Task: estimate the HSE06 result for an aluminum-on-nitrogen antisite defect (Al(N)) in wurtzite aluminium nitride (total magnetic moment 2 μB for q = +2 and 3 μB for q = +1) (remark: such values missed their lab check).
Answer: emission linewidth at 0 K for electron capture by the +2 charge state 0.47 eV and full width at half maximum of the emission band at 0 K for hole capture at charge +1 0.41 eV